Task: estimate the MACE-MPA-0 (machine-learned potential) result for ZrMn2P2 (space group I4/mmm) (remark: doubtful: it relaxed to a cell whose proportions differ from the given one's by over 8%).
Answer: mean atomic volume 13.3 Å3/atom

Task: estimate the r²SCAN result for Hg substituting for Al (next to 6 Al, 2 Cu, 2 Ti and 2 W) in Ti2WCuAl8 (space group Amm2) (1 in 24).
Answer: lattice constant a 8.049 Å, b-axis lattice constant 3.876 Å, c 11.76 Å, mean distance between the dopant and its 12 nearest neighbours 2.818 Å and per-atom volume change ΔV/V_0 0.979 %

Q: What does HSE give for the (110) ScHfIr2 surface (space group P4/mmm, No. 123) (11.0 Å film)?
A: The E_vac − E_F is 4.34 eV.

Task: estimate the PET-OMat-S (machine-learned potential) result for the (0001) RhZn2Ga surface (space group P6_3/mmc, No. 194) (11.9 Å film).
Answer: surface formation energy 0.94 J m-2